Computed values

Formula; Symmetry; Theory; Result
chalcopyrite AgGaSe₂; -; DFT-r2SCAN; "shear modulus 17.3 GPa; Young's modulus E 47.1 GPa"
Mg₂HgS₃; Cmc2₁; a calculation of effective masses (r2SCAN on HSE06's structure, without spin-orbit coupling); "energy of the lowest opposite-spin conduction state above the conduction band minimum 0.00 eV; energy separation to the next conduction band at the CBM 1.09 eV; minimum splitting between the top two valence bands near the VBM 0.00 eV; m_h* along the lightest direction 1.66 mₑ; hole effective mass in the heaviest direction 2.31 mₑ; absolute VBM offset between spin channels 0.00 eV"